First-principles data

Crystal  Symmetry  Functional  Resistivity × MFP, worst axis [×10⁻¹⁶ Ω m²]
Ho2RhIn8 intermetallic  P4/mmm  DFT (r2SCAN)  27.5